Computed values

We ran r²SCAN with spin–orbit coupling on electron carriers in Sb2O(SO4)(TeO3) (P-1, no. 2) and found that its highest power factor over relaxation time (300 K) is 9.9 ×10¹⁰ W/(m K² s), its highest power factor over relaxation time (600 K) is 13 ×10¹⁰ W/(m K² s) and its highest power factor over relaxation time (900 K) is 14 ×10¹⁰ W/(m K² s).

We ran HSE06 with spin–orbit coupling on hole-type charge carriers in Bi3InO7 (C2221, no. 20) and found that its highest power factor over relaxation time (300 K) is 27 ×10¹⁰ W/(m K² s), its highest power factor over relaxation time (600 K) is 40 ×10¹⁰ W/(m K² s) and its highest power factor over relaxation time (900 K) is 41 ×10¹⁰ W/(m K² s).

When hole-type charge carriers in SrCa2BN3 (P4/mmm, no. 123) is calculated with HSE06 with spin–orbit coupling, the highest power factor over relaxation time (300 K) is 10 ×10¹⁰ W/(m K² s), the highest power factor over relaxation time (600 K) is 25 ×10¹⁰ W/(m K² s) and the highest power factor over relaxation time (900 K) is 38 ×10¹⁰ W/(m K² s).

We ran r²SCAN with spin–orbit coupling on holes in Cu2CdGeTe3Se (Cm) (remark: The undoped crystal's own electrons and holes change the coefficient by 10 μV/K or more up to 10¹⁹ per cm³ at 300 K, up to 10²⁰ at 600 K and up to 10²⁰ at 900 K, and the second set's often at heavier doping and lower temperature too. Those values, of which some even have their sign reversed, hang on the gap, and on giving electrons and holes the same relaxation time. r2SCAN usually makes a gap too narrow. HSE06 gives these bands a gap of 0.52 eV) and found that its highest power factor over relaxation time (with a coefficient of at least 100 microvolt per K, 300 K) is 4.6 ×10¹⁰ W/(m K² s) and its highest power factor over relaxation time (with a coefficient of at least 100 microvolt per K, 600 K) is 18 ×10¹⁰ W/(m K² s).

When electron carriers in Na2Pt(OH)6 (P-3, no. 147) is calculated with r²SCAN with spin–orbit coupling, the highest power factor over relaxation time (300 K) is 17 ×10¹⁰ W/(m K² s), the highest power factor over relaxation time (600 K) is 36 ×10¹⁰ W/(m K² s) and the highest power factor over relaxation time (900 K) is 49 ×10¹⁰ W/(m K² s).

We ran r²SCAN with spin–orbit coupling on electron carriers in thortveitite-type Sc2Ge2O7 (C2/m, no. 12) and found that its highest power factor over relaxation time (300 K) is 8.4 ×10¹⁰ W/(m K² s), its highest power factor over relaxation time (600 K) is 23 ×10¹⁰ W/(m K² s) and its highest power factor over relaxation time (900 K) is 33 ×10¹⁰ W/(m K² s).

When hole-type charge carriers in Ba3Sc2O5S (P4/mmm, no. 123) is calculated with r²SCAN with spin–orbit coupling, the highest power factor over relaxation time (with a coefficient of at least 100 microvolt per K, 300 K) is 7.9 ×10¹⁰ W/(m K² s).

When hole-type charge carriers in RhAsSe (P213, no. 198) is calculated with r²SCAN with spin–orbit coupling (remark: The undoped crystal's own electrons and holes change the coefficient by 10 μV/K or more up to 10¹⁸ per cm³ at 900 K, and the second set's often at heavier doping and lower temperature too. Those values hang on the gap, and on giving electrons and holes the same relaxation time. r2SCAN usually makes a gap too narrow. HSE06 gives these bands a gap of 1.47 eV), the highest power factor over relaxation time (300 K) is 31 ×10¹⁰ W/(m K² s), the highest power factor over relaxation time (600 K) is 68 ×10¹⁰ W/(m K² s) and the highest power factor over relaxation time (900 K) is 98 ×10¹⁰ W/(m K² s).

When electron carriers in ordered In0.5Al0.5As (R3m, no. 160) is calculated with r²SCAN with spin–orbit coupling, the highest power factor over relaxation time (with a coefficient of at least 100 microvolt per K, 300 K) is 1.1 ×10¹⁰ W/(m K² s) and the highest power factor over relaxation time (with a coefficient of at least 100 microvolt per K, 600 K) is 20 ×10¹⁰ W/(m K² s).

When hole-type charge carriers in CaLaON (P4/mmm, no. 123) is calculated with r²SCAN with spin–orbit coupling (remark: The undoped crystal's own electrons and holes change the coefficient by 10 μV/K or more up to 10¹⁹ per cm³ at 600 K and up to 10²⁰ at 900 K, and the second set's often at heavier doping and lower temperature too. Those values, of which some even have their sign reversed, hang on the gap, and on giving electrons and holes the same relaxation time. r2SCAN usually makes a gap too narrow. HSE06 gives these bands a gap of 0.90 eV), the highest power factor over relaxation time (with a coefficient of at least 100 microvolt per K, 300 K) is 5.7 ×10¹⁰ W/(m K² s) and the highest power factor over relaxation time (with a coefficient of at least 100 microvolt per K, 600 K) is 25 ×10¹⁰ W/(m K² s).

We ran r²SCAN with spin–orbit coupling on hole-type charge carriers in perovskite BaHfS3 and found that its highest power factor over relaxation time (300 K) is 19 ×10¹⁰ W/(m K² s), its highest power factor over relaxation time (600 K) is 41 ×10¹⁰ W/(m K² s) and its highest power factor over relaxation time (900 K) is 52 ×10¹⁰ W/(m K² s).

We ran r²SCAN with spin–orbit coupling on electron carriers in CdBe2Se3 (Fdd2, no. 43) and found that its highest power factor over relaxation time (300 K) is 5.5 ×10¹⁰ W/(m K² s), its highest power factor over relaxation time (600 K) is 16 ×10¹⁰ W/(m K² s) and its highest power factor over relaxation time (900 K) is 29 ×10¹⁰ W/(m K² s).

When electrons in InSiTe3 (C2/m) is calculated with HSE06 with spin–orbit coupling, the highest power factor over relaxation time (300 K) is 8.8 ×10¹⁰ W/(m K² s), the highest power factor over relaxation time (600 K) is 25 ×10¹⁰ W/(m K² s) and the highest power factor over relaxation time (900 K) is 40 ×10¹⁰ W/(m K² s).

We ran r²SCAN with spin–orbit coupling on electrons in beta-LaSc3(BO3)4 (R32) (remark: The electrons are so heavy that they may hop rather than move in bands, which the calculation assumes) and found that its highest power factor over relaxation time (300 K) is 1.7 ×10¹⁰ W/(m K² s), its highest power factor over relaxation time (600 K) is 2.0 ×10¹⁰ W/(m K² s) and its highest power factor over relaxation time (900 K) is 2.3 ×10¹⁰ W/(m K² s).

We ran HSE06 with spin–orbit coupling on hole-type charge carriers in ZnCo2Se4 (Fd-3m, no. 227) and found that its highest power factor over relaxation time (300 K) is 7.0 ×10¹⁰ W/(m K² s), its highest power factor over relaxation time (600 K) is 18 ×10¹⁰ W/(m K² s) and its highest power factor over relaxation time (900 K) is 31 ×10¹⁰ W/(m K² s).

We ran HSE06 with spin–orbit coupling on electron carriers in BiGaRh2S6 (P21/m, no. 11) and found that its highest power factor over relaxation time (300 K) is 11 ×10¹⁰ W/(m K² s), its highest power factor over relaxation time (600 K) is 18 ×10¹⁰ W/(m K² s) and its highest power factor over relaxation time (900 K) is 21 ×10¹⁰ W/(m K² s).